We ran DFT (r2SCAN) on Ag$_4$Ca$_3$Mg$_4$ (Immm) and found that its Drude plasma energy ħΩ_p is 4.55 eV, its rms electron group velocity at E$_F$ is 6.51 ×10⁵ m/s, its ρ$_0$ × λ is 16.7 ×10⁻¹⁶ Ω m², its minimum plasma energy ħω_p is 4.09 eV, its maximum plasma energy ħω_p is 5.00 eV and its product of resistivity and electron mean free path along the most favourable axis is 14.8 ×10⁻¹⁶ Ω m².
We ran DFT (r2SCAN) on LaPd2Sb2 (P4/nmm) and found that its Drude plasma energy ħΩ_p is 3.83 eV, its rms electron group velocity at E$_F$ is 6.26 ×10⁵ m/s, its ρ$_0$ × λ is 22.0 ×10⁻¹⁶ Ω m², its minimum plasma energy ħω_p is 3.00 eV, its maximum plasma energy ħω_p is 4.18 eV and its product of resistivity and electron mean free path along the most favourable axis is 18.3 ×10⁻¹⁶ Ω m².
When AgCu$_2$Mg (Pmmn) is calculated with DFT (r2SCAN), the Drude plasma energy ħΩ_p is 7.69 eV, the rms electron group velocity at E$_F$ is 11.0 ×10⁵ m/s, the ρ$_0$ × λ is 9.56 ×10⁻¹⁶ Ω m², the minimum plasma energy ħω_p is 7.12 eV, the maximum plasma energy ħω_p is 8.53 eV and the product of resistivity and electron mean free path along the most favourable axis is 7.93 ×10⁻¹⁶ Ω m².
We ran DFT (r2SCAN) on GeNi$_2$Zn (Fm-3m) and found that its Drude plasma energy ħΩ_p is 6.94 eV, its rms electron group velocity at E$_F$ is 7.02 ×10⁵ m/s and its ρ$_0$ × λ is 7.20 ×10⁻¹⁶ Ω m².
We ran DFT (r2SCAN) on CoRu$_3$ (P-6m2) and found that its Drude plasma energy ħΩ_p is 7.21 eV, its rms electron group velocity at E$_F$ is 5.67 ×10⁵ m/s, its ρ$_0$ × λ is 5.62 ×10⁻¹⁶ Ω m², its minimum plasma energy ħω_p is 6.93 eV, its maximum plasma energy ħω_p is 7.34 eV and its product of resistivity and electron mean free path along the most favourable axis is 5.51 ×10⁻¹⁶ Ω m².
We ran DFT (r2SCAN) on In$_5$Mg$_4$Pt$_2$ (P2/m) and found that its Drude plasma energy ħΩ_p is 5.68 eV, its rms electron group velocity at E$_F$ is 8.71 ×10⁵ m/s, its ρ$_0$ × λ is 14.1 ×10⁻¹⁶ Ω m², its minimum plasma energy ħω_p is 4.84 eV, its maximum plasma energy ħω_p is 6.31 eV and its product of resistivity and electron mean free path along the most favourable axis is 11.7 ×10⁻¹⁶ Ω m².
When AgCu$_2$GeS$_4$ (I-42m) is calculated with DFT (r2SCAN), the Drude plasma energy ħΩ_p is 2.46 eV, the rms electron group velocity at E$_F$ is 2.33 ×10⁵ m/s, the ρ$_0$ × λ is 21.4 ×10⁻¹⁶ Ω m², the minimum plasma energy ħω_p is 2.29 eV, the maximum plasma energy ħω_p is 2.54 eV and the product of resistivity and electron mean free path along the most favourable axis is 19.9 ×10⁻¹⁶ Ω m².
We ran DFT (r2SCAN) on B$_3$Mn$_2$ (Cmcm) and found that its Drude plasma energy ħΩ_p is 2.84 eV, its rms electron group velocity at E$_F$ is 2.36 ×10⁵ m/s, its ρ$_0$ × λ is 15.6 ×10⁻¹⁶ Ω m², its minimum plasma energy ħω_p is 2.45 eV, its maximum plasma energy ħω_p is 3.10 eV and its product of resistivity and electron mean free path along the most favourable axis is 13.3 ×10⁻¹⁶ Ω m².